With HSE06, we obtain for monoclinic ordered CdGeP1.5Sb0.5 [No. 5] a calculated VBM–CBM gap of 1.03 eV.